Calculated properties

formula  symmetry  case  functional  remark  transverse orbital magnetoresistance Δρ/ρ (averaged over three axes, with field times mean free path at 100 T nm) [%]  transverse orbital magnetoresistance Δρ/ρ (averaged over three axes, with field times mean free path at 1000 T nm) [%]  longitudinal orbital magnetoresistance Δρ/ρ (averaged over three axes, with field times mean free path at 100 T nm) [%]  longitudinal orbital magnetoresistance Δρ/ρ (averaged over three axes, with field times mean free path at 1000 T nm) [%]
L12 Pd3Sn  Pm-3m  at the r2SCAN equilibrium geometry  HSE06 + Boltzmann transport with a constant mean free path  not checked against measurements  2.3  100  2.0  63
D024 TiPd3  -  at the r2SCAN equilibrium geometry  HSE06 + Boltzmann transport with a constant mean free path  not checked against measurements  0.58  31  0.12  4.8
hexagonal La7Ni3  P63mc  at the r2SCAN equilibrium geometry  HSE06 + Boltzmann transport with a constant mean free path  not checked against measurements  5.3  110  2.5  34
monoclinic WP2  -  relaxed using the r2SCAN functional, b the shortest axis and a the longest  HSE06 + Boltzmann transport with a constant mean free path  not checked against measurements  1.3  51  0.42  11